DFT results

Within r2SCAN+rVV10, monolayer MoS₂ with 2.9 Cl per nm² adsorbed (1.40 nm² cell) (remark: a rebuilt layer, which a real surface needn't reach; from a provisional projection; this coverage is unstable against its neighbours, or a lower structure was missed) is found to have a mean Cl-Mo ICOHP for added Cl bonded to 1 Mo of -4.57 eV and a mean Cl-Mo bond order (ICOBI) for added Cl bonded to 1 Mo of 0.89. Within r2SCAN+rVV10, initially bare Mo(100), after adsorbing 15.2 Cl per nm² (0.79 nm² cell) (remark: a rebuilt layer, which a real surface needn't reach; from a provisional projection; r2SCAN+rVV10's magnetism here may be an artefact) is found to have a mean Cl-Mo ICOHP for added Cl bonded to 4 Mo of -1.59 eV and a mean Cl-Mo bond order (ICOBI) for added Cl bonded to 4 Mo of 0.23.